First-principles data

formula	symmetry	system	functional	remark	result
adlayer of iPr-dad on Co/Si-terminated CoSi(100)	-	1.56 nm² cell, iPr-dad: 1,4-diisopropyl-1,4-diazabutadiene	rev-vdW-DF2	-	work function of the adsorbate-covered surface at 2.6 per nm² 3.23 eV; mean Bader charge per adsorbate at 2.6 per nm² -1.16 e
α-Al2O3	R-3c	In on Al's site, charge -2, In relaxed off the site, no free-carrier scattering, 1e20 defects/cm³	HSE06 (partly with r2SCAN force constants) + T-matrix and Boltzmann transport	the same calculation in r2SCAN missed its lab check on dopants that give free carriers; the defect's scattering is probably a little low; may not be converged in the phonon mesh	κ_lat perpendicular to c at room temperature 23.8 W m⁻¹ K⁻¹; c-axis lattice thermal conductivity κL at room temperature 24.7 W m⁻¹ K⁻¹